compound; system; method; remark; intrinsic-atomic-orbital (IAO) charge of O (ground state) [e]
HfO2/SiO2/(001) Si heterostructure; "O atom (bonded to 2 Si at 1.60 to 1.65 Å with an angle of 154°; 2.5 Å from the defect's centre; at the Si/SiO2 interface at the channel's upper face) at interstitial H (charge +1; 0.9 Å into the Si from the Si/SiO2 interface at the channel's upper face) in a stack"; DFT-HSE06; one small model of the interface; -0.90
amorphous SiO2 film on amorphous InGaZnO4; "O atom (bonded to 1 Ga at 1.89 Å, 1 W at 1.90 Å and 1 In at 2.22 Å; bonded to the added W; 6.3 Å into the amorphous InGaZnO4 from the other interface) at W on Ga's site with added H (charge +3; spin moment 1 μB; 6.8 Å into the amorphous InGaZnO4 from the interface) in a stack"; DFT-HSE06; "one small model of the interface; includes a wider rearrangement of the stack; an unsure alignment"; -0.72
Si(001)–HfO2 interface; "O atom (bonded to 2 Hf at 1.90 to 2.03 Å with an angle of 127°; 4.1 Å from the defect's centre; 2.4 Å into the amorphous HfO2 from the interface) at an O vacancy (charge +1; spin moment 1 μB; 3.2 Å into the amorphous HfO2 from the interface) in a stack"; DFT-HSE06; one small model of the interface; -0.74
amorphous Al2O3 film on amorphous InGaZn4O7; "O atom (bonded to 3 Zn at 1.96 to 2.04 Å and 1 In at 2.14 Å; 2.9 Å from the defect's centre; 2.8 Å into the amorphous InGaZn4O7 from the interface) at an O vacancy with added N (charge 0; spin moment 1 μB; 2.2 Å into the amorphous InGaZn4O7 from the interface) in a stack"; DFT-HSE06; one small model of the interface; -1.23
amorphous HfO2 film on amorphous InGaZnO4; "O atom (bonded to 1 H at 0.98 Å, 1 Ga at 1.96 Å, 1 Zn at 1.97 Å and 1 In at 2.26 Å; bonded to the added H; 4.9 Å into the amorphous InGaZnO4 from the interface) at an O vacancy with added 2 H (charge +4; 5.5 Å into the amorphous InGaZnO4 from the interface) in a stack"; DFT-HSE06; "one small model of the interface; includes a wider rearrangement of the stack; atoms move off their sites; the passivant doesn't stay bonded at the defect"; -0.83
amorphous HfO2 film on amorphous In3GaZn2O8; "O atom (bonded to 2 In at 2.15 to 2.17 Å and 2 Hf at 2.22 to 2.33 Å; 4.5 Å from the defect's centre; 0.8 Å into the amorphous In3GaZn2O8 from the interface) at an O vacancy (charge +2; 0.1 Å into the amorphous HfO2 from the interface) in a stack"; DFT-HSE06; "one small model of the interface; includes a wider rearrangement of the stack; atoms move off their sites"; -0.84
amorphous Al2O3 film on amorphous In3GaZn2O8; "O atom (bonded to 2 Ga at 1.89 Å and 1 In at 2.15 Å; 4.5 Å from the defect's centre; 1.1 Å into the amorphous In3GaZn2O8 from the interface) at an O vacancy (charge +2; 1.1 Å into the amorphous In3GaZn2O8 from the interface) in a stack"; DFT-HSE06; "one small model of the interface; includes a wider rearrangement of the stack"; -0.78
Al2O3 film on the GaN(0001) substrate; "O atom (bonded to 3 Al at 1.72 to 1.91 Å; 4.0 Å from the defect's centre; 3.4 Å into the amorphous Al2O3 from the interface at the N face (000-1) of GaN) at interstitial H (charge -1; 5.2 Å into the amorphous Al2O3 from the interface at the Ga face (0001) of GaN) in a stack"; DFT-HSE06; "one small model of the interface; the glass has partly ordered; atoms move off their sites"; -0.89